First-principles data

We ran RPBE ΔSCF on r2SCAN+rVV10 geometries on a surface Pd atom (bonded to 9 Pd, and to N of the adsorbate; 0.1 Å above the adsorbate-free surface's top heavy atom) beside intact adsorbed pyridine on bare Pd(111) (coverage 0.95 per nm²) (remark: its lab check passed, but had no case like this) and found that its E_B(Pd 3d5/2) (E_F = 0, calibrated to one experimental line) is 335.22 eV and its E_B(Pd 3d5/2) − E_B(substrate Pd 3d5/2) is 0.14 eV.